DFT results

With DFT-PBEsol, we obtain for rhombohedral Y$_{2}$Pt$_{3}$Cu in R-3m a mean atomic volume of 18 Å^3/atom.
Calculations on orthorhombic Sc$_{2}$PdAg in Immm with DFT (r2SCAN) yield a mean atomic volume of 19 Å^3/atom.